Simulation summary

Within rev-vdW-DF2, MoF adsorbed on F-precovered Mo(321) with 5.4 F atoms per nm² (1.11 nm² cell) (remark: the layer rearranges into a higher form than its reference, and a lower one may exist) is found to have a shortest bond from adsorbate Mo to surface Mo of 2.50 Å and a Mo-F bond length within the adsorbate of 1.88 Å.
Within rev-vdW-DF2, the MoO(NH)Cl adsorbate on the mixed molybdenum/nitrogen termination of beta-Mo2N(001) is found to have a shortest bond from adsorbate Mo to surface Mo of 2.75 Å, a shortest bond from adsorbate Cl to surface Mo of 2.54 Å, a shortest bond from adsorbate N to surface Mo of 2.01 Å, a shortest bond from adsorbate O to surface Mo of 2.05 Å, a Mo-Cl bond length within the adsorbate of 2.44 Å and a Mo-N bond length within the adsorbate of 1.88 Å.